Computed values

formula & space group & system & theory & remark & result \\
\hline
Zr6AlSiC4 & P-6m2, No. 187 & - & revPBE & - & calculated band gap 0.00 eV \\
Pb2TiBiO6 & Fm-3m, No. 225 & - & DFT-LDA & - & volume per atom 13.6 Å3/atom \\
MgPb3O4 & P4mm, No. 99 & - & rev-vdW-DF2 & - & volume per atom 18.7 Å3/atom \\
Nb2Pt3SSe9 & P3m1 & - & PBE+D3(BJ) & - & DOS near E_F (about ±0.4 eV) 0.413 states/eV per atom \\
HfPtSi & F-43m, No. 216 & biaxially strained by +2% in the (110) plane & GGA-PBEsol & - & orientationally averaged electronic relative permittivity ε_r,∞ 16.05; n_avg (long-wavelength limit, mean over directions) 4.006 \\
AgI & Fm-3m, No. 225 & - & r²SCAN & doubtful: it includes the strain energy of another functional's geometry & total-energy difference E − E_P4/nmm 16.40 meV per atom \\
ordered NbSe1.5S0.5 & - & two-dimensional (2D) nanosheet & GGA-PBEsol & - & DOS near E_F (about ±0.2 eV) 0.804 states/eV per atom \\
ordered Sn0.5Si0.5O2 & P21, No. 4 & - & GGA-PBEsol & doubtful & hole effective mass (harmonic mean over directions) 4.828 m0 \\
Sc4YN5 & I4/mmm, No. 139 & - & PET-MAD-S 1.6+D3(BJ) (machine-learned potential) & - & E_form -2.21 eV atom⁻¹ \\
Ag2Cu3 & R-3m, No. 166 & - & SevenNet-l3i5 (machine-learned potential) & - & E_form 0.09 eV atom⁻¹ \\
AlV2O4 & Fd-3m & started as Imma & r²SCAN & not the ground state; doubtful: the cell's symmetry or starting geometry may have kept it from a lower structure & largest local magnetic moment (spin contribution) 2.247 Bohr magnetons; total-energy difference E − E_Fd-3m -0.01 meV per atom \\
ordered Sn0.25Ge0.375Si0.375 & Cm, No. 8 & under uniaxial strain of +0.5% in the [100] direction & GGA-PBE & - & volume per atom 25.4 Å3/atom \\